{"compound": "Rh2PtIn", "space_group": "I4/mmm", "system": "neutral In-on-Pt antisite, 32-atom cell", "method": "r2SCAN+SOC", "N(E) within ~0.4 eV of EF [states/eV per atom]": 0.890}
{"compound": "CaCu2Zn3", "space_group": "P6/mmm", "system": "neutral missing Zn atom, 36 atoms/cell", "method": "hybrid DFT (HSE06)", "N(E) within ~0.4 eV of EF [states/eV per atom]": 0.382}